DFT results

| formula | system | theory | remark | result |
|---|---|---|---|---|
| SiH₂Cl(ads) → SiHCl(ads) + H(ads) on CoSi(100) with mixed Co/Si termination | - | rev-vdW-DF2 | not checked against measurements | Δ_rE for separately adsorbed species 0.26 eV |
| the reaction SiCl2I2* → SiClI2* + Cl* on Si-terminated NiSi2(111) | - | optB88-vdW//rev-vdW-DF2 | not checked against measurements | Δ_rE for separately adsorbed species -1.18 eV |
| a-HfO₂ slab with 6.7 surface OH per nm² | reaction WCl5 → WCl4* + Cl*, in-plane cell area 1.19 nm² | optB88-vdW//r2SCAN+rVV10 | not checked against measurements; one patch of a glass that a learned potential made; other bonds change too | adsorbed-product state energy with respect to the isolated reactants -3.30 eV |
| loss of a C atom from CH₂C* to the Rh(211) surface, leaving CH₂* + C* | - | rev-vdW-DF2 | not checked against measurements | Δ_rE for separately adsorbed species 0.02 eV |